DFT results

DFT (r2SCAN) predicts that InMgCu2S4 in I-42m, No. 121 has a net spin moment of 0.06 Bohr magnetons per atom.
r2SCAN+U predicts that NiKAsO4 in R-3, No. 148 has a net spin moment of 0.00 Bohr magnetons per atom.
r2SCAN+U gives Li2FeVP4O14 in P1, No. 1 a net spin moment of 0.14 Bohr magnetons per atom.
r2SCAN+U predicts that BaCoTe2O8 in C2/m has a net spin moment of 0.00 Bohr magnetons per atom.
DFT (r2SCAN) gives IrNiCo in Imm2, No. 44 a net spin moment of 1.14 Bohr magnetons per atom.
DFT (r2SCAN) predicts that Y2Mg3Ag in Pmm2 has a net spin moment of 0.07 Bohr magnetons per atom.
DFT (r2SCAN) predicts that HfCuAl in Amm2 has a net spin moment of 0.29 Bohr magnetons per atom.
r2SCAN+U gives CrYF5 in P21/c, No. 14 a net spin moment of 0.57 Bohr magnetons per atom.